First-principles data

The model's 2 W atoms bonded to eight W and two O in the electrode in a stack of amorphous SiO2 film with W(110) top and bottom electrodes and 1.8 × 10¹⁴ cm⁻² of extra oxygen was studied in PBEsol on r2SCAN geometries (remark: atoms' shifts narrowly missed their lab check; one small model of the interface; the stack has a lower, rebuilt form), where its average initial-state shift of the tungsten 4f binding energy with respect to its mean value inside the electrode equals 0.50 eV, its minimum initial-state W 4f core-level shift relative to the mean line inside the electrode equals 0.36 eV and its maximum initial-state ΔE_B(W 4f) relative to the mean E_B inside the electrode equals 0.64 eV.
The model's 3 W atoms bonded to seven W and three O in the electrode in a stack of orthorhombic Hf0.5Zr0.5O2 between W(001) electrodes with 6.0 more O per nm² was studied in PBEsol on r2SCAN geometries (remark: atoms' shifts narrowly missed their lab check; one small model of the interface; the stack has a lower, rebuilt form), where its average initial-state shift of the tungsten 4f binding energy with respect to its mean value inside the electrode equals 0.85 eV, its minimum initial-state W 4f core-level shift relative to the mean line inside the electrode equals 0.70 eV and its maximum initial-state ΔE_B(W 4f) relative to the mean E_B inside the electrode equals 1.04 eV.
Within PBEsol on r2SCAN geometries, the model's 6 W atoms bonded to ten W and one Hf in the electrode in a stack of monoclinic HfO2(010) between W(110) electrodes (remark: atoms' shifts narrowly missed their lab check; one small model of the interface) is found to have an average initial-state shift of the tungsten 4f binding energy with respect to its mean value inside the electrode of -0.25 eV, a minimum initial-state W 4f core-level shift relative to the mean line inside the electrode of -0.48 eV and a maximum initial-state ΔE_B(W 4f) relative to the mean E_B inside the electrode of -0.10 eV.